DFT results

compound & system & method & remark & isotropic ²⁹Si hyperfine coupling a [MHz] & axial ²⁹Si hyperfine coupling b (A∥ = a + 2b) [MHz] \\
\hline
Si-I & interstitial rhodium (Rh_{i}), charge 0, spin 1/2, about C2v symmetry, nucleus: Si with 4 Si at 2.36 Å, 6.05 Å from the atom with the most spin, mean of 4 alike & hybrid DFT (HSE06) & sensitive to the k-mesh; the isotropic part lacks core polarization & -2.75 & -0.71 \\
4H-SiC & fluorine–nitrogen complex (F_{C}–N_{C}), 4H polytype, charge -1, spin 1/2, on the hexagonal site of C and the quasi-cubic site of C, about C1 symmetry, nucleus: Si with 3 C at 1.89 to 1.94 Å, 2.97 Å from the atom with the most spin & r²SCAN on HSE06 geometries & the isotropic part lacks core polarization & -299 & -20.1 \\